Computed values

crystal; space group; system; functional; result
tetragonal Al5Ti4; No. 139; -; mBEEF; mean density of states in a window of roughly ±0.4 eV centred on EF 0.730 states/eV per atom
V3W; Fm-3m; neutral V vacancy (next to 4 V and 4 W), 32-atom cell; r2SCAN+SOC; mean density of states in a window of roughly ±0.4 eV centred on EF 1.247 states/eV per atom
tetragonal AgPd2Cr; No. 123; -; r2SCAN meta-GGA; "mean density of states in a window of roughly ±0.4 eV centred on EF 0.680 states/eV per atom; spin polarization around the Fermi energy 59.67 %; polycrystalline shear modulus in the Voigt-Reuss-Hill approximation 55.95 GPa; Young's modulus (Voigt–Reuss–Hill average) 148.2 GPa; elastic constant C11 193.6 GPa; elastic constant C12 98.09 GPa"
monoclinic SnPt2Ca2; No. 12; germanium substitutional on tin (Ge_Sn), site fraction 1/6; DFT (PBEsol); mean density of states in a window of roughly ±0.4 eV centred on EF 0.459 states/eV per atom